Simulation summary

Q: What does PET-MAD-S 1.6 (machine-learned potential) give for Ag5Al4 [I4/mmm, no. 139]?
A: The K_0 is 88 GPa.